formula & symmetry & case & functional & Seebeck coefficient with 10¹⁹ holes per cm³ at 600 K from the bands alone [μV/K] & conductivity mass with 10¹⁹ holes per cm³ at 600 K [mₑ] & complexity factor with 10¹⁹ holes per cm³ at 600 K & peak power factor with holes at 600 K for 10 fs [μW/(cm K²)] & peak power factor with holes at 600 K for 10 fs along the best axis [μW/(cm K²)] & ratio of the best axis's peak power factor with holes at 600 K to the worst axis's at that doping \\
\hline
Bi2Sb2Se3Te3 & #160 & temperature: 600, bands: hse06, doping: 19 & Boltzmann transport at a constant relaxation time (r²SCAN's bands fitted to HSE06's, with spin-orbit coupling) & 268 & 0.21 & 8.5 & 39.1 & 44.8 & 1.6 \\
BaIn2Sb4 & #62 & temperature: 600, bands: hse06, doping: 19 & Boltzmann transport at a constant relaxation time (r²SCAN's bands fitted to HSE06's, with spin-orbit coupling) & 264 & 0.55 & 0.6 & 6.5 & 20.8 & 25.9 \\
Cu2GaInS3Se & #1 & temperature: 600, bands: hse06, doping: 19 & Boltzmann transport at a constant relaxation time (r²SCAN's bands fitted to HSE06's, with spin-orbit coupling) & 481 & 0.87 & 3.8 & 46.6 & 47.4 & 1.0 \\
monoclinic As2Te3 & - & temperature: 600, bands: hse06, doping: 19 & Boltzmann transport at a constant relaxation time (r²SCAN's bands fitted to HSE06's, with spin-orbit coupling) & 369 & 0.38 & 3.5 & 27.0 & 45.8 & 3.0 \\
chalcopyrite AlCuTe2 & - & temperature: 600, bands: hse06, doping: 19 & Boltzmann transport at a constant relaxation time (r²SCAN's bands fitted to HSE06's, with spin-orbit coupling) & 366 & 0.58 & 1.8 & 19.1 & 19.5 & 1.0 \\
Bi2Te2Se & R-3m & temperature: 600, bands: hse06, doping: 19 & Boltzmann transport at a constant relaxation time (r²SCAN's bands fitted to HSE06's, with spin-orbit coupling) & 336 & 0.17 & 10.6 & 45.8 & 55.2 & 2.0 \\
HfO4Sn & #13 & temperature: 600, bands: hse06, doping: 19 & Boltzmann transport at a constant relaxation time (r²SCAN's bands fitted to HSE06's, with spin-orbit coupling) & 634 & 4.12 & 2.2 & 38.0 & 43.3 & 1.3 \\
AgGaMgTe3 & #8 & temperature: 600, bands: hse06, doping: 19 & Boltzmann transport at a constant relaxation time (r²SCAN's bands fitted to HSE06's, with spin-orbit coupling) & 387 & 0.53 & 2.6 & 20.7 & 52.3 & 72.0 \\
kesterite-type Cu2SiTe4Zn & - & temperature: 600, bands: hse06, doping: 19 & Boltzmann transport at a constant relaxation time (r²SCAN's bands fitted to HSE06's, with spin-orbit coupling) & 347 & 0.49 & 1.8 & 17.1 & 17.3 & 1.0 \\
Se5Th2 & #60 & temperature: 600, bands: hse06, doping: 19 & Boltzmann transport at a constant relaxation time (r²SCAN's bands fitted to HSE06's, with spin-orbit coupling) & 502 & 0.20 & 42.2 & 187.0 & 280.8 & 190.4 \\
Ba2Sb2Zn & #72 & temperature: 600, bands: hse06, doping: 19 & Boltzmann transport at a constant relaxation time (r²SCAN's bands fitted to HSE06's, with spin-orbit coupling) & 358 & 0.54 & 1.8 & 17.5 & 39.9 & 14.6 \\
beta-GaS & - & temperature: 600, bands: hse06, doping: 19 & Boltzmann transport at a constant relaxation time (r²SCAN's bands fitted to HSE06's, with spin-orbit coupling) & 370 & 0.56 & 2.0 & 16.0 & 35.3 & 5.6 \\